Be8Ge8BiP15 in P1 by DFT (r2SCAN) -> bulk modulus 87 GPa
Ag18Ba3K2 in No. 166 by r2SCAN+rVV10 -> bulk modulus 41 GPa
BiNaTeS in No. 129 by r2SCAN+rVV10 -> bulk modulus 36 GPa
CaSmAlGeO6 in Pc by DFT (r2SCAN) -> bulk modulus 202 GPa